[BLYP] CuSiO3·H2O (R-3): lattice parameter a = 14.909 Å, unit-cell edge length c = 7.924 Å [experiment: a = 14.61, c = 7.8 Å (dioptase (phenacite type), 298 K, X-ray diffraction)]